{"compound": "orthorhombic YMgTa2N4", "space_group": "Pnnm, No. 58", "method": "r²SCAN", "calculated Eg [eV]": 0.00}
{"compound": "rhombohedral KCuSe", "space_group": "R3m, No. 160", "method": "r²SCAN", "calculated Eg [eV]": 0.43}
{"compound": "orthorhombic Tl2TeS2", "space_group": "Cmc21, No. 36", "method": "HSEsol", "calculated Eg [eV]": 0.73}
{"compound": "orthorhombic Sc(OH)F2", "space_group": "Pmc21, No. 26", "method": "HSE06", "calculated Eg [eV]": 7.39}
{"compound": "hexagonal TlAg5S3", "space_group": "P63/mcm, No. 193", "method": "PBE", "calculated Eg [eV]": 0.54}
{"compound": "orthorhombic LaNdFe2O6", "space_group": "Pmc21, No. 26", "method": "r²SCAN+U", "remark": "4f levels left out", "calculated Eg [eV]": 2.70}
{"compound": "zinc-blende ZnSe", "space_group": "F-43m, No. 216", "method": "DD-r²SCANH with spin-orbit coupling", "calculated Eg [eV]": 2.68, "experiment": "band gap = 2.7 eV (bulk)"}
{"compound": "orthorhombic K2Cu3GaTe4", "space_group": "C222, No. 21", "method": "r²SCAN", "calculated Eg [eV]": 0.49}
{"compound": "triclinic CsScHfO4", "space_group": "P-1, No. 2", "method": "HSE06", "calculated Eg [eV]": 5.45}
{"compound": "tetragonal ZrCr2H4", "space_group": "I41/a, No. 88", "method": "r²SCAN", "calculated Eg [eV]": 0.00}
{"compound": "cubic Ru2TaIn", "space_group": "Fm-3m, No. 225", "system": "start: HSE06", "method": "GW (G₀W₀@HSE06)", "calculated Eg [eV]": 0.07}
{"compound": "NeTl2Ca3O4", "space_group": "P-3m1", "method": "HSE06", "calculated Eg [eV]": 2.47}
{"compound": "Sc2BrCl2", "space_group": "C2/m", "method": "r²SCAN", "calculated Eg [eV]": 0.63}
{"compound": "Cs5K4As3", "space_group": "P-3m1", "method": "r²SCAN+rVV10", "calculated Eg [eV]": 1.50}
{"compound": "rhombohedral RhTe6Br3", "space_group": "R-3c, No. 167", "system": "treated as non-magnetic", "method": "PBE", "calculated Eg [eV]": 0.17}
{"compound": "orthorhombic Ti3Pt3Al2", "space_group": "Cmcm, No. 63", "method": "r²SCAN", "calculated Eg [eV]": 0.00}